Simulation summary

Crystal, System, Theory, Conduction band minimum below the vacuum level [eV]
K2NiF4-type barium orthoplumbate, "(001) facet, 13.3 Å thick layer", PBEsol, 2.50
thortveitite-type cadmium pyroarsenate, "(110) facet, 16.4 Å thick layer", PBEsol, 5.42